Calculations on Ca5Ga6O14 (space group Cmc21) with r2SCAN meta-GGA yield a vib. free energy (50 K) of 65 meV atom⁻¹, a vib. free energy (100 K) of 63 meV atom⁻¹, a vib. free energy (200 K) of 54 meV atom⁻¹, a vib. free energy (298 K) of 37 meV atom⁻¹, a vib. free energy (600 K) of -52 meV atom⁻¹ and a vib. free energy (1000 K) of -226 meV atom⁻¹.

With r2SCAN+U, we obtain for SrCr2SnO6 (space group R3) a vib. free energy (50 K) of 68 meV atom⁻¹, a vib. free energy (100 K) of 67 meV atom⁻¹, a vib. free energy (200 K) of 60 meV atom⁻¹, a vib. free energy (298 K) of 45 meV atom⁻¹, a vib. free energy (600 K) of -35 meV atom⁻¹ and a vib. free energy (1000 K) of -197 meV atom⁻¹.